Simulation summary

compound & case & method & remark & desorption energy (E_des) of the etch product [eV] \\
\hline
HfF4(-111) & reaction Hf(acac)3* + F* → Hf vacancy + HfF(acac)3(g) at a top Hf atom (originally bonded to 6 F), 1.78 nm² cell & HSE06-D3(BJ)//r²SCAN+rVV10 & not checked against measurements; a state may be metastable & 3.34 \\
F-terminated m-ZrO2(-111) (18.0 F nm⁻²) & reaction Zr(CH3COO)4* → Zr vacancy + Zr(CH3COO)4(g) at a top Zr atom (originally bonded to 6 F; already out on the surface, 6.4 Å from its lattice site), in a rebuilt form of the surface, 1.33 nm² cell & ωB97M-V//r²SCAN+rVV10 & not checked against measurements; includes a rearrangement of the surface; the surface has many rebuilt forms, and lower ones may exist; the surface is metastable, as it has a lower form & 4.63 \\
fluorinated (0001)-oriented alpha-phase Al2O3, fluorine areal density 10.2×10¹⁴ cm⁻² & reaction Al(NMe3)2* + 3 F* → Al vacancy + AlF3(NMe3)2(g) at a top Al atom (originally bonded to 3 F and 3 O), in a rebuilt form of the surface, 1.37 nm² cell & r²SCAN+rVV10 & not checked against measurements; a state may be metastable; the surface has many rebuilt forms, and lower ones may exist & 3.74 \\
GaF3(01-12) at its sixfold site & reaction GaBr* + 2 F* → Ga vacancy + GaF2Br(g) at a top Ga atom (originally bonded to 6 F), 2.01 nm² cell & ωB97M-V//r²SCAN+rVV10 & not checked against measurements & 4.19 \\